Simulation summary

With r²SCAN+rVV10, we obtain for Bi<sub>3</sub>La<sub>2</sub>Y in P-3m1, trigonal a Bi 6p PDOS per atom integrated over occupied states of 3.8 and an occupied Bi 6p band center relative to the Fermi level of -1.89 eV. Calculations on AgMnAs2O7 in C2 with r²SCAN+U yield an As 4p PDOS per atom integrated over occupied states of 1.2, an As 4p-band center vs. VBM (occupied states) of -6.29 eV, an O 2p PDOS per atom integrated over occupied states of 5.0 and an O 2p-band center vs. VBM (occupied states) of -4.08 eV. With r²SCAN+rVV10, we obtain for C<sub>10</sub>H<sub>16</sub>N<sub>6</sub>NiO<sub>6</sub> in P2<sub>1</sub>/c, monoclinic a Ni 3d PDOS per atom integrated over occupied states of 8.3, a Ni 3d-band center vs. VBM (occupied states) of -2.14 eV, a C 2p PDOS per atom integrated over occupied states of 2.4, a C 2p-band center vs. VBM (occupied states) of -6.12 eV, an O 2p PDOS per atom integrated over occupied states of 4.3 and an O 2p-band center vs. VBM (occupied states) of -5.19 eV. With r²SCAN+rVV10, we obtain for Cs5GeP3 in Pnma a Cs 5p PDOS per atom integrated over occupied states of 5.9, a Cs 5p-band center vs. VBM (occupied states) of -9.65 eV, a Ge 4s PDOS per atom integrated over occupied states of 1.3, a Ge 4s-band center vs. VBM (occupied states) of -9.22 eV, a Ge 4p PDOS per atom integrated over occupied states of 2.6 and a P 3p PDOS per atom integrated over occupied states of 4.4. Calculations on Ca2Au9Bi in R-3m with DFT-r2SCAN yield an Au 5d PDOS per atom integrated over occupied states of 9.8, an occupied Au 5d band center relative to the Fermi level of -4.56 eV, a Bi 6s PDOS per atom integrated over occupied states of 2.0, an occupied Bi 6s band center relative to the Fermi level of -10.82 eV, a Bi 6p PDOS per atom integrated over occupied states of 3.6 and an occupied Bi 6p band center relative to the Fermi level of -2.43 eV. With DFT-r2SCAN, we obtain for Al<sub>5</sub>PdRh<sub>4</sub> in P4/mmm, tetragonal a Rh 4d PDOS per atom integrated over occupied states of 8.5, an occupied Rh 4d band center relative to the Fermi level of -3.43 eV, a Pd 4d PDOS per atom integrated over occupied states of 9.4, an occupied Pd 4d band center relative to the Fermi level of -4.15 eV, an Al 3p PDOS per atom integrated over occupied states of 2.1 and an occupied Al 3p band center relative to the Fermi level of -4.67 eV. Calculations on LaGeS3 in P21/c with DFT-r2SCAN yield a S 3p PDOS per atom integrated over occupied states of 4.6 and a S 3p-band center vs. VBM (occupied states) of -2.33 eV. Calculations on Pd<sub>5</sub>Pt in Cmmm, orthorhombic with DFT-r2SCAN yield a Pd 4d PDOS per atom integrated over occupied states of 9.2, an occupied Pd 4d band center relative to the Fermi level of -2.67 eV, a Pt 5d PDOS per atom integrated over occupied states of 8.9 and an occupied Pt 5d band center relative to the Fermi level of -2.99 eV. Calculations on C<sub>30</sub>H<sub>39</sub>N<sub>3</sub>O<sub>7</sub> in P1, triclinic with r²SCAN+rVV10 yield a C 2p PDOS per atom integrated over occupied states of 2.8, a C 2p-band center vs. VBM (occupied states) of -4.71 eV, a H 1s PDOS per atom integrated over occupied states of 0.7, a H 1s-band center vs. VBM (occupied states) of -5.16 eV, an O 2p PDOS per atom integrated over occupied states of 4.5 and an O 2p-band center vs. VBM (occupied states) of -3.47 eV. Calculations on ZrFeCoGe2 in I-4m2 with DFT-r2SCAN yield a Ge 4s PDOS per atom integrated over occupied states of 1.3, an occupied Ge 4s band center relative to the Fermi level of -10.04 eV, a Ge 4p PDOS per atom integrated over occupied states of 3.2 and an occupied Ge 4p band center relative to the Fermi level of -4.17 eV. Calculations on Na3Np2VN6 in C2/m with DFT-r2SCAN yield a N 2p PDOS per atom integrated over occupied states of 3.9 and a N 2p-band center vs. VBM (occupied states) of -3.07 eV. Calculations on Bi<sub>2</sub>LaPd<sub>8</sub> in Immm, orthorhombic with DFT-r2SCAN yield a La 5d PDOS per atom integrated over occupied states of 1.9, an occupied La 5d band center relative to the Fermi level of -2.98 eV, a La 4f PDOS per atom integrated over occupied states of 0.2, an occupied La 4f band center relative to the Fermi level of -2.24 eV, a Pd 4d PDOS per atom integrated over occupied states of 9.4 and an occupied Pd 4d band center relative to the Fermi level of -2.70 eV. With r²SCAN+U+rVV10, we obtain for ungemachite (K<sub>3</sub>Na<sub>8</sub>Fe(NO<sub>3</sub>)<sub>2</sub>(SO<sub>4</sub>)<sub>6</sub>·6H<sub>2</sub>O) a K 3p PDOS per atom integrated over occupied states of 6.0, a K 3p-band center vs. VBM (occupied states) of -10.93 eV, a Fe 3d PDOS per atom integrated over occupied states of 5.6, a Fe 3d-band center vs. VBM (occupied states) of -5.86 eV, a N 2p PDOS per atom integrated over occupied states of 1.8 and a N 2p-band center vs. VBM (occupied states) of -7.46 eV. Calculations on Ba<sub>4</sub>Mo<sub>3</sub>O<sub>12</sub>Y in Immm, orthorhombic with r²SCAN+U yield a Ba 5p PDOS per atom integrated over occupied states of 5.9, a Ba 5p-band center vs. VBM (occupied states) of -12.26 eV, an Y 4d PDOS per atom integrated over occupied states of 1.3, an Y 4d-band center vs. VBM (occupied states) of -4.00 eV, a Mo 4d PDOS per atom integrated over occupied states of 3.7 and a Mo 4d-band center vs. VBM (occupied states) of -4.31 eV. Calculations on AgLa<sub>5</sub>Sn<sub>3</sub> in P6<sub>3</sub>/mcm, hexagonal with DFT-r2SCAN yield a La 5d PDOS per atom integrated over occupied states of 2.1, an occupied La 5d band center relative to the Fermi level of -1.54 eV, a La 4f PDOS per atom integrated over occupied states of 0.1, an occupied La 4f band center relative to the Fermi level of -1.11 eV, an Ag 4d PDOS per atom integrated over occupied states of 9.8 and an occupied Ag 4d band center relative to the Fermi level of -5.07 eV. Calculations on C14H13NO6 in P-1 with r²SCAN+rVV10 yield a C 2p PDOS per atom integrated over occupied states of 2.5, a C 2p-band center vs. VBM (occupied states) of -5.75 eV, a H 1s PDOS per atom integrated over occupied states of 0.6, a H 1s-band center vs. VBM (occupied states) of -6.71 eV, an O 2p PDOS per atom integrated over occupied states of 4.6 and an O 2p-band center vs. VBM (occupied states) of -4.50 eV. With r²SCAN+rVV10, we obtain for KPuSe<sub>4</sub> in P4/nbm, tetragonal a K 3p PDOS per atom integrated over occupied states of 6.0, a K 3p-band center vs. VBM (occupied states) of -13.92 eV, a Pu 6d PDOS per atom integrated over occupied states of 2.2, a Pu 5f PDOS per atom integrated over occupied states of 5.3, a Pu 5f-band center vs. VBM (occupied states) of -0.77 eV and a Se 4p PDOS per atom integrated over occupied states of 4.4. Calculations on CdCl<sub>6</sub>KSb in P312, trigonal with r²SCAN+rVV10 yield a Sb 5p PDOS per atom integrated over occupied states of 1.9, a Cl 3p PDOS per atom integrated over occupied states of 5.6 and a Cl 3p-band center vs. VBM (occupied states) of -2.24 eV. Calculations on InPu<sub>2</sub>Te<sub>6</sub>Tl<sub>3</sub> in C2/m, monoclinic with r²SCAN+rVV10 yield a Tl 6s PDOS per atom integrated over occupied states of 1.9, a Tl 6s-band center vs. VBM (occupied states) of -4.91 eV, a Tl 6p PDOS per atom integrated over occupied states of 1.1, an In 5s PDOS per atom integrated over occupied states of 1.1, an In 5s-band center vs. VBM (occupied states) of -5.80 eV and an In 5p PDOS per atom integrated over occupied states of 1.7. With r²SCAN+rVV10, we obtain for S<sub>4</sub>Sn<sub>2</sub>Sr in Pnma, orthorhombic a Sn 5s PDOS per atom integrated over occupied states of 1.5, a Sn 5s-band center vs. VBM (occupied states) of -6.42 eV, a Sn 5p PDOS per atom integrated over occupied states of 1.7, a S 3p PDOS per atom integrated over occupied states of 4.8 and a S 3p-band center vs. VBM (occupied states) of -2.62 eV. With DFT-r2SCAN, we obtain for AlAuC<sub>2</sub>Hf<sub>4</sub> in P-6m2, hexagonal a Hf 5d PDOS per atom integrated over occupied states of 2.9, an occupied Hf 5d band center relative to the Fermi level of -2.82 eV, an Au 5d PDOS per atom integrated over occupied states of 9.5, an occupied Au 5d band center relative to the Fermi level of -4.87 eV, an Al 3p PDOS per atom integrated over occupied states of 2.3 and an occupied Al 3p band center relative to the Fermi level of -2.25 eV. Calculations on Au<sub>2</sub>Ga<sub>2</sub>La in I4/mmm, tetragonal with DFT-r2SCAN yield a La 5d PDOS per atom integrated over occupied states of 2.1, an occupied La 5d band center relative to the Fermi level of -2.33 eV, a La 4f PDOS per atom integrated over occupied states of 0.1, an occupied La 4f band center relative to the Fermi level of -1.99 eV, an Au 5d PDOS per atom integrated over occupied states of 9.6 and an occupied Au 5d band center relative to the Fermi level of -4.89 eV. Calculations on NdCu3Fe4O12 in Im-3 with r²SCAN+U yield an O 2p PDOS per atom integrated over occupied states of 5.0 and an O 2p-band center vs. VBM (occupied states) of -2.92 eV. With DFT-r2SCAN, we obtain for Co<sub>5</sub>NiTe<sub>8</sub> in F-43m, cubic a Ni 3d PDOS per atom integrated over occupied states of 9.0, an occupied Ni 3d band center relative to the Fermi level of -1.59 eV, a Co 3d PDOS per atom integrated over occupied states of 8.0, an occupied Co 3d band center relative to the Fermi level of -1.79 eV, a Te 5s PDOS per atom integrated over occupied states of 1.8 and an occupied Te 5s band center relative to the Fermi level of -11.80 eV. Calculations on Au<sub>4</sub>CaMg<sub>2</sub>Zn in R-3m, rhombohedral with DFT-r2SCAN yield an Au 5d PDOS per atom integrated over occupied states of 9.8, an occupied Au 5d band center relative to the Fermi level of -4.92 eV, a Zn 3d PDOS per atom integrated over occupied states of 10 and an occupied Zn 3d band center relative to the Fermi level of -7.78 eV. With DFT-r2SCAN, we obtain for Ge<sub>3</sub>InIr<sub>4</sub>Sr<sub>2</sub> in P-4m2, tetragonal an Ir 5d PDOS per atom integrated over occupied states of 8.3, an occupied Ir 5d band center relative to the Fermi level of -2.78 eV, an In 5s PDOS per atom integrated over occupied states of 1.2, an occupied In 5s band center relative to the Fermi level of -6.24 eV, an In 5p PDOS per atom integrated over occupied states of 2.0 and an occupied In 5p band center relative to the Fermi level of -3.94 eV. With DFT-r2SCAN, we obtain for F<sub>5</sub>K<sub>2</sub>Pd in P4/mmm, tetragonal a K 3p PDOS per atom integrated over occupied states of 6.0, a K 3p-band center vs. VBM (occupied states) of -12.66 eV, a Pd 4d PDOS per atom integrated over occupied states of 7.9, a Pd 4d-band center vs. VBM (occupied states) of -3.44 eV, a F 2p PDOS per atom integrated over occupied states of 5.6 and a F 2p-band center vs. VBM (occupied states) of -4.28 eV. Calculations on BaMgCuGa in R3m with DFT-r2SCAN yield a Ga 4p PDOS per atom integrated over occupied states of 3.4 and an occupied Ga 4p band center relative to the Fermi level of -1.98 eV. Calculations on LaNiZn in C2/m, monoclinic with DFT-r2SCAN yield a La 5d PDOS per atom integrated over occupied states of 2.6, an occupied La 5d band center relative to the Fermi level of -2.14 eV, a La 4f PDOS per atom integrated over occupied states of 0.2, an occupied La 4f band center relative to the Fermi level of -1.59 eV, a Ni 3d PDOS per atom integrated over occupied states of 8.9 and an occupied Ni 3d band center relative to the Fermi level of -2.00 eV. Calculations on As<sub>2</sub>CaCo in P4/nmm, tetragonal with DFT-r2SCAN yield a Co 3d PDOS per atom integrated over occupied states of 8.0, an occupied Co 3d band center relative to the Fermi level of -2.23 eV, an As 4s PDOS per atom integrated over occupied states of 1.7, an occupied As 4s band center relative to the Fermi level of -11.22 eV, an As 4p PDOS per atom integrated over occupied states of 3.9 and an occupied As 4p band center relative to the Fermi level of -3.43 eV. With DFT-r2SCAN, we obtain for CGe<sub>2</sub>Mn<sub>2</sub>Y<sub>2</sub> in C2/m, monoclinic an Y 4d PDOS per atom integrated over occupied states of 2.1, a Mn 3d PDOS per atom integrated over occupied states of 5.7, an occupied Mn 3d band center relative to the Fermi level of -2.93 eV, a Ge 4s PDOS per atom integrated over occupied states of 1.4, an occupied Ge 4s band center relative to the Fermi level of -9.22 eV and a Ge 4p PDOS per atom integrated over occupied states of 3.2. Calculations on Co<sub>7</sub>Ni<sub>2</sub>Sc<sub>3</sub> in R-3m, rhombohedral with DFT-r2SCAN yield a Sc 3d PDOS per atom integrated over occupied states of 1.9, an occupied Sc 3d band center relative to the Fermi level of -2.33 eV, a Co 3d PDOS per atom integrated over occupied states of 7.8, an occupied Co 3d band center relative to the Fermi level of -2.70 eV, a Ni 3d PDOS per atom integrated over occupied states of 8.8 and an occupied Ni 3d band center relative to the Fermi level of -2.15 eV.